Simulation summary

When ZnInGaSe₃Te (P1) (ordered P1 structure with 67% unlike-atom pairs) is calculated with DFT-r2SCAN, the directional harmonic mean hole mass ⟨1/m_h*⟩⁻¹ is 0.362 m₀ and the ΔE relative to the P1 ordered structure (100% unlike pairs) is 6.356 meV per atom.

We ran DFT-r2SCAN on Sr₂CaHf₃O₉ (Pm) (remark: doubtful) and found that its directional harmonic mean hole mass ⟨1/m_h*⟩⁻¹ is 1.023 m₀.

When Sr₂SnO₄ (P4₂/ncm) (-1% [001] uniaxial strain) is calculated with DFT-PBEsol, the volume per atom is 14.8 Å³/atom.

In the lab, unstrained MnGe (B20, P213) shows a saturation moment per atom of 0.95 μB (in a saturating field, 5 K, approximate; field-induced technical saturation above about 13 T, helimagnet, magnetization curves). When MnGe (P2₁3) ((111) plane strained biaxially by +1%) is calculated with DFT-r2SCAN, the net magnetic moment μ is 1.29 μB per atom.